Simulation summary

formula, space group, system, functional, work function [eV]
Ir2Pd, Immm, (013) surface, r2SCAN, 5.51
TiRu4Al3(112) surface, I4/mmm, -, RPBE, 4.22
Th5PSe4(101) surface, C2/m, -, r2SCAN, 2.61
LiSn3Se4, I4/mmm, (100) surface, RPBE, 4.62
CuSi(015) surface, Immm, -, PBEsol, 4.57
Fe4CoAl2(01-18) surface, R-3m, -, r2SCAN, 4.14
CsAu3Si2, Pmmn, (100) surface, r2SCAN, 3.61
YSn2(151) surface, Cmcm, -, PBEsol, 3.87
LaMg2Ni(112) surface, Cmcm, no spin, r2SCAN, 3.38
CeMg2Rh(010) surface, Cmcm, -, r2SCAN, 3.11
Y2Ni2In(111) surface, Cmmm, no spin, PBEsol, 3.64
Mn2FeSn(110) surface, Imm2, -, r2SCAN, 4.01
ordered Nb3In0.5Al0.5(201) surface, Pm-3, -, r2SCAN, 4.23
PrNi2P2(102) surface, I4/mmm, no spin, r2SCAN, 4.03
GdZnGe(11-28) surface, P6_3/mmc, -, r2SCAN, 3.80
Ta4Ir(310) surface, I4/m, -, r2SCAN, 4.61
MnPtAl(10-13) surface, P6_3/mmc, -, r2SCAN, 4.30
Hf2Zn(107) surface, I4/mmm, -, r2SCAN, 3.94
Sc2Al(21-30) surface, P6_3/mmc, -, r2SCAN+rVV10, 3.73
W15MnB16(001) surface, C2, -, r2SCAN, 4.60
NiAs-type CoSb(10-10) surface, -, -, r2SCAN+rVV10, 4.93
Mg3Ag4Sn(112) surface, P4/mmm, -, r2SCAN, 4.17
Zr4PTe5, C2/m, (001) surface, r2SCAN, 5.11
Rh4Al13(11-2) surface, C2/m, -, r2SCAN, 4.45